Simulation summary

According to MS-PBEl, In₂S₅ (indium sulfide) (C2/m) has a CBM effective mass of 0.34 m_e.

At the r²SCAN+D3(BJ) level, the Ag-Cu-Al-Sn compound Ag₂CuAlSn (Fmm2) shows a computed band-gap energy of 0.0 eV.

According to r²SCAN+rVV10, an Al dopant on a Zn site (next to 1 Se and 3 Te) in Zn₃MgSe₂Te₂ (P3m1) (1/12 substitution) has a substitution energy of 1.2 eV.

According to DFT-r2SCAN, the (110) surface of RuNiCuAl2 (I4mm) (4.2 Å film) has a N(E) within ~0.2 eV of EF of 0.804 states/eV per atom.